Simulation summary

rev-vdW-DF2 predicts that CH3C(CH2)(CH3)NH2 on the (111) surface of nickel has a q_Bader(ads) of -0.15 e, a work function change upon adsorption at one adsorbate per 0.85 nm² of -1.45 eV and a harmonic ν_max of the adsorbate of 3375 cm⁻¹. r²SCAN ΔSCF on r²SCAN+rVV10 geometries predicts that a Cl atom (bonded to 3 Mo of the surface; one of 2 alike) of reacted Si2Cl6 (split into Cl4Si2 (on O) and 2 × Cl (on Mo)) on Mo(110), with half a layer of O in threefold hollows (2×1) (coverage 0.89 per nm²) (remark: its lab check passed, but had no case like this; other products may be lower) has a Cl 2p3/2 BE (vs. EF, one-point calibration to experiment) of 198.84 eV. DFT-PBEsol predicts that S_i at the fcc Cu asymmetric Σ75 (3 -4 0)/(2 -11 10) GB (52.2° misorientation) (62 sites prescreened with a machine-learned potential, this one at rank 3 from the most stable, 1.04 solute atoms per square nanometre) (remark: not checked against measurements) has a solute segregation energy with respect to the most stable solute site in bulk Cu (negative for attraction) of -0.98 eV. r²SCAN + Boltzmann transport with electron-phonon scattering predicts that Pb [Fm-3m] (remark: this method missed its lab check on Hall coefficients for a constant mean free path; the phonons aren't converged) has an ordinary low-field Hall coefficient RH at 295 K (negative for electrons) of 0.896 ×10⁻¹⁰ m³/C and a lattice-scattering-limited Hall mobility at 295 K of 5.0 cm² V⁻¹ s⁻¹. HSE06 ΔSCF predicts that an N atom (bonded to 1 H at 1.01 Å and 2 Si at 1.69 to 1.71 Å; 1.0 Å into the amorphous Si3N4 from the interface) in a stack of SiO2-on-Si3N4 structure (model no. 2) (remark: atoms' shifts narrowly missed their lab check; one small model of the interface) has a ΔEB(N 1s) referenced to the average line position inside the a-Si3N4 layer of 0.60 eV. rev-vdW-DF2 predicts that an adlayer of MoCp on Si-terminated Mo3Si(110) (1.35 nm² surface supercell) (remark: at best metastable in rev-vdW-DF2; lies above a mixture of thinner and denser layers in rev-vdW-DF2) has a Φ(θ = 3.7 nm⁻²) of 3.73 eV and a mean Bader partial charge summed over each adsorbate, at 3.7 adsorbates per square nanometer of 0.13 e. DFT (r2SCAN) predicts that interstitial O at the coincidence interface of tetragonal MoSi2(110) with Ti(0001) (solute coverage 1 atom per 0.71 nm², 4:9 coincidence cell, 0.1° rotation, Ti strained 2.8% and 2.5%) (remark: this method missed its lab check; an idealized interface, with no sites tried inside the Ti; the conductor would break within itself first) has a Rice-Wang change in work of separation per solute atom, solute on the MoSi2 fracture surface (negative if embrittling) of 1.23 eV and a segregation-induced change in W_sep per unit area (solute staying on the MoSi2 fracture surface) of 0.28 J/m2. r²SCAN+rVV10 predicts that polar orthorhombic (Pca21) HfO2 with Sc on 3.12% of the cation sites and F on 1.56% of the anion sites (stress-free, one quasi-random Hf31ScO63F cell) has a mean atomic charge of Sc from Bader analysis of 2.14 e, a mean atomic charge of Hf from Bader analysis of 2.73 e, a mean atomic charge of O from Bader analysis of -1.37 e and a mean atomic charge of F from Bader analysis of -0.82 e. r²SCAN+rVV10 predicts that one Se atom on free-standing monolayer h-BN with a divacancy (remark: r2SCAN+rVV10 missed the one such barrier measured; bonds of the sheet break open; only between two bound sites, not for getting free; leaving the opening costs more) has a permeation barrier across the sheet relative to the landing site of 0.38 eV. rev-vdW-DF2//r²SCAN+rVV10 gives the reaction O-H* + O-Hf(NEtMe)3* → (O)2Hf(NEtMe)2* + HNEtMe (later ligand exchange; following O-H* + Hf(NEtMe)4 → O-Hf(NEtMe)3* + HNEtMe; the grafted Hf is bonded to two O and one OH of the surface) on hydroxylated monoclinic-phase ZrO2 (001), bridging OH site density 7.5 per nm² (surface cell area 1.07 nm²) (remark: r2SCAN+rVV10 missed its lab check on barriers) an activation energy barrier (Ea) of 0.37 eV, an Ea,rev (from adsorbed products) of 1.25 eV and an effective energy barrier including the desorption step (largest climb from any state to any later state) of 1.17 eV. rev-vdW-DF2 gives the elementary step Ti(CH3)(NH)Cl3* + H* → Ti(NH)Cl3* + CH4* on N/Ti-terminated TiN(100) (remark: this method puts whole depositions too far uphill) a ΔE_rxn (species adsorbed separately) of -1.56 eV. rev-vdW-DF2 gives the (110) facet of NiAl, Al/Ni-terminated, with adsorbed CN (0.94 nm² surface supercell) a Φ(θ = 1.1 nm⁻²) of 4.89 eV, a mean Bader partial charge summed over each adsorbate, at 1.1 adsorbates per square nanometer of -1.39 e, a Φ(θ = 3.2 nm⁻²) of 5.01 eV, a mean Bader partial charge summed over each adsorbate, at 3.2 adsorbates per square nanometer of -1.24 e, a Φ(θ = 4.3 nm⁻²) of 4.91 eV and a mean Bader partial charge summed over each adsorbate, at 4.3 adsorbates per square nanometer of -1.32 e. optB88-vdW//rev-vdW-DF2 gives the dissociation of adsorbed CHCHCCHCHC into adsorbed CCHCHCCHC and adsorbed H on the Si-terminated (021) surface of C49-TiSi2 (indexed with a < c < b) (remark: the same calculation in rev-vdW-DF2 missed its lab check; the surface itself rearranges) a transition-state energy relative to the adsorbed reactant of 0.90 eV. DFT (r2SCAN) gives Si-doped InAs (F-43m, 6.6×10²⁰ cm⁻³, 3.7% of As sites substituted) (periodic dopant array, charge state q = 0, cell fixed to the undoped r2SCAN+rVV10 lattice, no SOC) (remark: not checked against measurements) an E_VBM − EF (pristine host, rigid bands, equal hole concentration) of 0.203 eV and a g(EF) of the undoped host in the rigid-band model at equal hole concentration of 5e+21 per eV per cm³. transition-state theory on PBE0-D3(BJ) predicts that the gas-phase reaction Si(OiPr)4 → Si(OH)(OiPr)3 + propene (remark: not checked against measurements) has a lg(k∞/s⁻¹) at T = 200 °C of -12.9, a lg(k∞/s⁻¹) at T = 300 °C of -8.1 and a lg(k∞/s⁻¹) at T = 400 °C of -4.7. HSE06 on r²SCAN geometries predicts that a Zn atom (bonded to 4 O; 3.55 Å from the defect) at an O vacancy (charge +2; the missing O was bonded to 1 In, 1 Ga and 1 Zn; nearest metals Zn at 2.2 Å, Ga at 2.5 Å, In at 2.7 Å, Ga at 3.2 Å and In at 3.4 Å) in amorphous InGaZnO4 generated with a cooling rate of 3 K/ps (remark: such values missed their lab check; a learned potential made the glass) has a QCC C_Q for Zn-67 of 41.8 MHz. ωB97M-V//PBE0-D3(BJ) gives the gas-phase reaction Ni(acac)2 → Ni(acac)(CH3) + CH3C(O)CHCO (acac: acetylacetonate) (remark: not checked against measurements; spin-contaminated; a ground state's spin is unsure) a ΔH_rxn at 298 K of 281.0 kJ mol⁻¹. ωB97X-D3(BJ) gives gaseous SOF2⁻ (doublet, anion of: thionyl fluoride) a q_Hirshfeld(S) of 0.17 e, a q_Hirshfeld(O) of -0.36 e, a Hirshfeld charge on each F atom of -0.41 e, a net Hirshfeld spin population at the S site of 0.60, a net Hirshfeld spin population at the O site of 0.33 and a Hirshfeld spin population per F atom of 0.04. PBE0-D3(BJ) predicts that the gas-phase reaction InMe2(OtBu) → InMe(OtBu) + Me (remark: not checked against measurements) has a BDE at 298 K of 248.0 kJ mol⁻¹ and a molar reaction entropy Δ_rS_m at 298 K and 1 bar of 154 J/(mol K). HSE06 ΔSCF on r²SCAN geometries predicts that Sb on B's site in cubic BAs [F-43m] (charge 0, atom: As with 3 B at 2.03 to 2.05 Å and 1 Sb at 2.51 Å, 2.5 Å from the defect) (remark: such values missed their lab check; less sure, as charge may have moved towards the hole) has an EB(As 3d) − EB(As 3d, perfect crystal) of -0.14 eV. a collision-limit estimate on r²SCAN-D4//PBE0-D3(BJ) gives the gas-phase reaction Ti(NMe2)3(OPh) → Ti(NMe2)3 + OPh (remark: not checked against measurements) an upper-limit estimate of log10(k∞ / s⁻¹) at T = 200 °C of -23.0, an upper-limit estimate of log10(k∞ / s⁻¹) at T = 300 °C of -15.5 and an upper-limit estimate of log10(k∞ / s⁻¹) at T = 400 °C of -10.3. r²SCAN+rVV10//rev-vdW-DF2 gives the reaction cyclo[C(CH)CCHCHCH]* → CHCCHCHCHC* on Pt(111) (remark: not checked against measurements) a ΔE_rxn (species adsorbed separately) of -0.51 eV. ωB97X-D3(BJ) predicts that gaseous c-C4H6F2⁺ (doublet, cation of: 1,1-difluorocyclobutane) has a minimum Hirshfeld spin population on a single CH2 group of 0.06 and a highest Hirshfeld spin population on one CH2 group of 0.39. ωB97X-D3(BJ) predicts that the transition state of the gas-phase ligand exchange Rh(CH2CHCH2)3 + Al(CH3)3 → Rh(CH2CHCH2)2(CH3) + Al(CH2CHCH2)(CH3)2 (singlet path) has a magnitude of ν_imag of 92 cm⁻¹, a r_Rh–Al (extra reactant–reactant bond) of 2.43 Å, a Mayer bond order for the additional inter-reactant Rh-Al bond of 0.46, a r_C–Al (extra reactant–reactant bond) of 2.75 Å, a Mayer bond order for the additional inter-reactant C-Al bond of 0.13 and a Hirshfeld fragment charge (first reactant) of 0.19 e.